Simulation summary

When an Al(Sn) center in SnSi6C (space group P1, #1) (site fraction 1/4) is calculated with DFT (PBE), the computed E_gap (HOMO-LUMO) is 0.000 eV. We ran DFT (PBE) on a V(In)^0 center (site 4 of 5) in In5As2Sb3 (space group Cm, #8) (30-atom supercell) (remark: doubtful: the moment doesn't fit the electron count, so bands are partly filled on this k-mesh) and found that its computed E_gap (HOMO-LUMO) is 0.000 eV. We ran r2SCAN meta-GGA on a Ga(Ge) center (site 2 of 7) in Ge7Si (space group P3m1, #156) (Ga doping level: 14.3%) and found that its computed E_gap (HOMO-LUMO) is 0.000 eV. We ran DFT (PBEsol) on a Cl(Se) center (next to 4 Pb and 2 Sn) in PbSn4Se5 (space group I4/mmm, #139) (Cl doping level: 20%) and found that its computed E_gap (HOMO-LUMO) is 0.000 eV. When C substituting for N (next to 3 Si) in Ge3Si3N8 (space group R3) (1 in 16) is calculated with HSE06 hybrid DFT, the computed E_gap (HOMO-LUMO) is 2.392 eV, the net spin magnetisation per cell is 1 μ_B and the largest on-site spin moment is 0.378 μ_B. We ran DFT (PBE) on a Sb(Si) center in TiSi2O6 (space group C222, #21) (Sb doping level: 25%) and found that its computed E_gap (HOMO-LUMO) is 0.312 eV. When half-Heusler LuNiBi is calculated with DFT (PBE), the computed E_gap (HOMO-LUMO) is 0.098 eV. We ran r2SCAN meta-GGA on Ta3S2 (space group Aem2) and found that its computed E_gap (HOMO-LUMO) is 0.000 eV. We ran DFT (PBE) on CoNi2TeO6 (space group R3) and found that its computed E_gap (HOMO-LUMO) is 0.000 eV. We ran DFT (PBEsol) on galena (lead monosulfide) and found that its computed E_gap (HOMO-LUMO) is 0.199 eV. When ScCuOS (space group Pmm2, #25) is calculated with DFT (PBEsol), the computed E_gap (HOMO-LUMO) is 0.172 eV. We ran AM05 on a H(i)^0 center in Co4GeSi3 (space group R3, #146) (32-atom supercell) and found that its computed E_gap (HOMO-LUMO) is 0.000 eV. We ran DFT (PBE) on a V(As)^0 center in Ge3As4 (space group P-43m, #215) (28-atom supercell) and found that its computed E_gap (HOMO-LUMO) is 0.000 eV. We ran DFT-LDA on a Br(S) center (site 2 of 3) in WMoS3Te (space group P3m1, #156) (+3% biaxial strain in the (0001) plane (indexed on the ordered cell), 1 in 12) and found that its computed E_gap (HOMO-LUMO) is 0.000 eV. When a N(O) center in Zn4SO3 (space group P-43m, #215) (site fraction 1/12) is calculated with AM05 (remark: doubtful: the moment doesn't fit the electron count, so bands are partly filled on this k-mesh), the computed E_gap (HOMO-LUMO) is 0.000 eV. We ran DFT (PBE) on KRbAu2 (space group Fm-3m, #225) and found that its computed E_gap (HOMO-LUMO) is 0.147 eV. When a V(Si)^0 center (next to 1 Ge and 3 Si) in GeSi3 (space group C2/m, #12) (32-atom supercell) is calculated with GFN1-xTB (tight binding) (remark: doubtful: a label or description may not fit the structure that was computed), the computed E_gap (HOMO-LUMO) is 0.000 eV. When a V(Sb)^0 center (6-fold site) in Sb2Te3 (diantimony tritelluride) (space group Pnma, #62) (40-atom supercell) is calculated with DFT-LDA, the computed E_gap (HOMO-LUMO) is 0.000 eV. We ran DFT (PBE) on a Si(As) center in In3N2As (space group P63mc, #186) (Si doping level: 16.7%) and found that its computed E_gap (HOMO-LUMO) is 0.000 eV. When a V(Sc)^0 center in ScAl3O6 (space group P-3m1, #164) (40-atom supercell) is calculated with B3LYP, the computed E_gap (HOMO-LUMO) is 0.000 eV, the net spin magnetisation per cell is 3 μ_B and the largest on-site spin moment is 0.391 μ_B. We ran DFT-LDA on an I(Se) center in rock salt lead monoselenide (space group Fm-3m, #225) (site fraction 1/16) and found that its computed E_gap (HOMO-LUMO) is 0.000 eV. When Cl substituting for S (site 5 of 5) in Zr3TiS5Se3 (space group P3m1) (6.67% Cl) is calculated with rVV10, the computed E_gap (HOMO-LUMO) is 0.000 eV. We ran PBE+D3(BJ) on SbInSe2Te (space group R3m, #160) and found that its computed E_gap (HOMO-LUMO) is 0.114 eV. We ran PBEsol0 on Hf2TiVO8 (space group Pm, #6) and found that its computed E_gap (HOMO-LUMO) is 3.455 eV and its largest on-site spin moment is 0.731 μ_B. We ran HSE06+D3(BJ) on a Sn(As) center in AlAs (aluminium arsenide) (space group I-4m2, #119) (+1.5% biaxial strain in the (001) plane, 1/27 doping) (remark: doubtful: differences from other cells or methods may come from unequal k-meshes, smearings or other settings) and found that its computed E_gap (HOMO-LUMO) is 0.226 eV, its net spin magnetisation per cell is 1 μ_B and its largest on-site spin moment is 0.322 μ_B. We ran PW91 on a Bi(Se) center (site 4 of 4) in CdMn3Se4 (space group P3m1, #156) (biaxial ε_∥ = +2.4% on (0001), 25% Bi) and found that its computed E_gap (HOMO-LUMO) is 0.000 eV. When a Br(Se) center (site 1 of 5) in Hf3SSe5 (space group P3m1, #156) (site fraction 1/20) is calculated with DFT-LDA, the computed E_gap (HOMO-LUMO) is 0.000 eV. We ran DFT-LDA on a S(Mo)^0 center in WMoSSe3 (space group P3m1, #156) (24-atom supercell) (remark: doubtful: the moment doesn't fit the electron count, so bands are partly filled on this k-mesh) and found that its computed E_gap (HOMO-LUMO) is 0.000 eV. When Ge substituting for Sb (site 3 of 3) in In4Al2As3Sb3 (space group P3m1) (1 in 9) is calculated with DFT (PBEsol), the computed E_gap (HOMO-LUMO) is 0.000 eV. We ran DFT-LDA on a V(Ga)^0 center (site 3 of 3) in TlGa3Ge4Te4 (space group P1, #1) (24-atom supercell) and found that its computed E_gap (HOMO-LUMO) is 0.000 eV. When a Br(Te) center (10-fold site) in In4PbTe3 (space group I4/mcm, #140) (Br doping level: 16.7%) is calculated with DFT-LDA, the computed E_gap (HOMO-LUMO) is 0.000 eV. When Pb substituting for Al (site 1 of 4) in GaAl4AsSb4 (space group P1) (1 in 12) is calculated with rSCAN, the computed E_gap (HOMO-LUMO) is 0.000 eV.